Calculated properties

Ag6Zn6Sn in C2/m, Ga substituting for Zn (site 1 of 2), 1 in 12 by HSE06 → substitutional energy 0.1 eV
monoclinic PtPd5Cu6 in No. 12, Ag substitutional on Cu (AgCu) (next to 6 Pd and 2 Pt), on 1 of 18 sublattice sites by r2SCAN → substitutional energy 0.5 eV
Sr2RuCo3Ge4 in C222, Au substituting for Co (site 2 of 3), 1 in 9 by r2SCAN+rVV10 (remark: doubtful: it includes the strain energy of another functional's geometry) → substitutional energy -0.2 eV
triclinic Cu2C3S3 in No. 2, Ca substitutional on Cu (CaCu) (site 2 of 3), on 1 of 8 sublattice sites by PBEsol → substitutional energy -3.2 eV
rhombohedral Ba4PtO6 in No. 167, Fe substitutional on Pt (FePt), on 1 of 4 sublattice sites by r2SCAN → substitutional energy -1.1 eV
orthorhombic Ga3AlPAs3 in No. 25, Si substitutional on Al (SiAl), on 1 of 4 sublattice sites by BEEF-vdW (remark: doubtful: it includes the strain energy of another functional's geometry) → substitutional energy 1.9 eV
tetragonal Ra2TeF2 in No. 139, As substitutional on Te (AsTe), on 1 of 5 sublattice sites by BEEF-vdW (remark: doubtful: the cell's symmetry or starting geometry may have kept it from a lower structure) → substitutional energy 2.5 eV
trigonal CaAg2S2 in No. 164, Hg substitutional on Ag (HgAg), on 1 of 18 sublattice sites by optB88-vdW (remark: doubtful: it includes the strain energy of another functional's geometry) → substitutional energy 0.4 eV
SC16 GaAs in Pa-3, Bi substituting for As, 1 in 16 by SCAN+rVV10 (remark: doubtful: it includes the strain energy of another functional's geometry) → substitutional energy 1.0 eV
tetragonal Pt5Pd2Zn in No. 139, Ir substitutional on Pt (IrPt) (next to 8 Pt and 4 Zn), on 1 of 25 sublattice sites by r2SCAN+SOC (remark: doubtful: it includes the strain energy of another functional's geometry) → substitutional energy 0.4 eV
tetragonal MgGeP2 in No. 122, In substitutional on Mg (InMg), on 1 of 10 sublattice sites by r2SCAN+D3(BJ) → substitutional energy 1.8 eV
BaAg2SiSe2Te2 in Fmm2, Cl substituting for Se, 1 in 8 by HSE06 (remark: doubtful) → substitutional energy 0.8 eV
AgNiTe2 in R-3m, Co substituting for Ag, 1 in 7 by r2SCAN → substitutional energy 0.9 eV
orthorhombic BaCrO4 in No. 62, vanadium substitutional on Cr, on 1 of 8 sublattice sites by r2SCAN → substitutional energy 0.2 eV
MgSiO3 perovskite, Te substitutional on Mg (TeMg), on 1 of 8 sublattice sites by PBEsol → substitutional energy 9.8 eV
Cs2SnSb2 in C2/c, Se substituting for Sb, 1 in 12 by PBEsol → substitutional energy -0.7 eV
LaPdAl11 in C2/m, Cu substituting for Pd, 1 in 4 by PBEsol → substitutional energy 1.6 eV
hexagonal Ga2S3 in P61, Co substituting for Ga (site 1 of 2), 1 in 12 by MACE-MPA-0 (machine-learned potential) → substitutional energy 2.0 eV
tetragonal Cs2GeClBr5 in No. 107, Sn substitutional on Ge (SnGe), on 1 of 4 sublattice sites by r2SCAN → substitutional energy -1.3 eV
orthorhombic Sr2Bi2O7 in No. 74, Y substitutional on Sr (YSr) (site 1 of 2), on 1 of 8 sublattice sites by BLYP (remark: doubtful: it includes the strain energy of another functional's geometry) → substitutional energy -3.1 eV
tetragonal Ca2MgPd3As4 in No. 115, Au substitutional on Pd (AuPd) (4-fold site), on 1 of 12 sublattice sites by TM (remark: doubtful: it includes the strain energy of another functional's geometry) → substitutional energy 0.5 eV
1T-TaS2, Pb substitutional on Ta (PbTa), on 1 of 18 sublattice sites by r2SCAN+D3(BJ) → substitutional energy 3.8 eV
rhombohedral Na2LiScCl6 in No. 146, Cd substitutional on Na (CdNa) (site 2 of 2), on 1 of 6 sublattice sites by vdW-DF-cx (remark: doubtful: it includes the strain energy of another functional's geometry) → substitutional energy 3.4 eV
monoclinic SrZnF5 in No. 15, K substitutional on Sr (KSr), on 1 of 4 sublattice sites by rev-vdW-DF2 (remark: doubtful: it includes the strain energy of another functional's geometry) → substitutional energy 6.6 eV